crystal, case, functional, remark, result
the gas-phase protolysis Ru(CH3)Cp(CO)2 + CH3OH → Ru(CH3O)Cp(CO)2 + CH4, -, ωB97M-V//ωB97X-D3(BJ), this method missed its lab check on activation energies, 298 K enthalpy of the transition structure for elementary step 2 of 2 on the singlet PES relative to infinitely separated reactants 67.4 kJ/mol
gas-phase oxidative addition Ru(acac)2(CO) + N2H4 → Ru(acac)2(NH2)2(CO), acac: acetylacetonate, PBE0-D3(BJ)//ωB97X-D3(BJ), the same calculation in ωB97M-V missed its lab check on activation energies; spin-contaminated, 298 K enthalpy of the transition structure for elementary step 2 of 2 on the singlet PES relative to infinitely separated reactants 110.7 kJ/mol
gas-phase conversion of SiHCl(NH2)2 to SiH(NH2)3 via protonolysis by NH3 with release of HCl, -, ωB97M-V//ωB97X-D3(BJ), this method missed its lab check on activation energies, 298 K enthalpy of the transition structure for elementary step 1 of 2 on the singlet PES relative to infinitely separated reactants 18.5 kJ/mol
gas-phase ligand exchange Rh(Me-amd)(CO)2 + Al(CH3)3 → Rh(CH3)(CO)2 + Al(Me-amd)(CH3)2, "Me-amd: N,N'-dimethylacetamidinate", PW6B95-D3(BJ)//ωB97X-D3(BJ), not checked against measurements; one step's saddle wasn't found in DFT, 298 K enthalpy of the transition structure for elementary step 1 of 2 on the singlet PES relative to infinitely separated reactants -53.1 kJ/mol
IrCl(CO)3 + SiH(CH3)3 → IrH(CO)3 + SiCl(CH3)3 (gas-phase ligand exchange), -, ωB97M-V//ωB97X-D3(BJ), not checked against measurements, 298 K enthalpy of the transition structure for elementary step 1 of 2 on the singlet PES relative to infinitely separated reactants 17.1 kJ/mol
the gas-phase ligand exchange BBr3 + TiCl4 → BBr2Cl + TiBrCl3, -, PW6B95-D3(BJ)//ωB97X-D3(BJ), not checked against measurements, 298 K enthalpy of the transition structure for elementary step 2 of 2 on the singlet PES relative to infinitely separated reactants 19.9 kJ/mol
Pt(CH2CHCH2)2 + BH3 → PtH(CH2CHCH2) + BH2CH2CHCH2 (gas-phase ligand exchange), -, ωB97M-V//ωB97X-D3(BJ), not checked against measurements, 298 K enthalpy of the transition structure for elementary step 1 of 2 on the singlet PES relative to infinitely separated reactants 8.0 kJ/mol
gas-phase ligand exchange Ir(acac)(CO)2 + TiCl4 → IrCl(CO)2 + Ti(acac)Cl3, acac: acetylacetonate, ωB97M-V//ωB97X-D3(BJ), not checked against measurements, 298 K enthalpy of the transition structure for elementary step 1 of 2 on the singlet PES relative to infinitely separated reactants 15.0 kJ/mol
gas-phase reaction Ru(C2H5)Cp(CO)2 + Si(O)(OSiH3)2 → Ru(OSi(OSiH3)2(CH2CH3))Cp(CO)2, "second reactant: a molecular model of a silanone, which is an Si=O; surface modeled: silica", PW6B95-D3(BJ)//ωB97X-D3(BJ), not checked against measurements, 298 K enthalpy of the transition structure for elementary step 2 of 2 on the singlet PES relative to infinitely separated reactants -90.4 kJ/mol
gas-phase protolysis Pt(MeCp)(CH3)2Cl + HCl → Pt(MeCp)(CH3)Cl2 + CH4, -, PBE0-D3(BJ)//ωB97X-D3(BJ), the same calculation in ωB97M-V missed its lab check on activation energies, 298 K enthalpy of the transition structure for elementary step 1 of 2 on the singlet PES relative to infinitely separated reactants 111.0 kJ/mol
IrCl3 + SiH2Cl2 → IrHCl2 + SiHCl3 (gas-phase ligand exchange), -, CCSD(T)//ωB97X-D3(BJ), "not checked against measurements; strong spin-orbit coupling is left out; its basis overbinds saddles with such heavy atoms, so the barrier is probably too low", enthalpy change from the isolated reactants to the transition state of step 2 of 2 on the S = 1 surface at 298 K -74.5 kJ/mol
Nb(CH3)3Cl2 + Zn(C2H5)2 → Nb(C2H5)(CH3)3Cl + Zn(C2H5)Cl (gas-phase ligand exchange), -, PW6B95-D3(BJ)//ωB97X-D3(BJ), "not checked against measurements; DFT didn't confirm the whole path; the saddle lies below the separated products; a lower saddle may exist; part of the path wasn't followed, so the barrier may be higher", ΔH‡(298 K) from separated reactants on the singlet surface 11.0 kJ/mol
gas-phase ligand exchange Ru(CH2CHCH2)2(cod) + BH3 → RuH(CH2CHCH2)(cod) + BH2CH2CHCH2, "cod: 1,5-cyclooctadiene", ωB97M-V//ωB97X-D3(BJ), not checked against measurements; one step's saddle wasn't found in DFT, 298 K enthalpy of the transition structure for elementary step 1 of 2 on the singlet PES relative to infinitely separated reactants 41.1 kJ/mol
the gas-phase reaction Ti(N(CH3)2)4 + SiH3NHSiH3 → Ti(N(SiH3)2)(N(CH3)2)3 + HN(CH3)2, second reactant: a molecular model of an imide bridge; surface modeled: silicon nitride, PBE0-D3(BJ)//ωB97X-D3(BJ), not checked against measurements; one step's saddle wasn't found in DFT, 298 K enthalpy of the transition structure for elementary step 2 of 2 on the singlet PES relative to infinitely separated reactants 20.9 kJ/mol